First-principles data

Crystal, Space group, Case, Functional, Result
Ge2Sb2Te5, P-1, "(110) surface plane, 10.1 Å thick film", GGA-PBEsol, ⟨d_NN⟩ 2.798 Å; separation of the film's two opposite outermost atomic planes 9.104 Å; smallest interatomic separation 2.715 Å
Al4GeO8, C2/m, "(001) surface plane, 7.6 Å thick film", PBE+D3, ionization energy 6.59 eV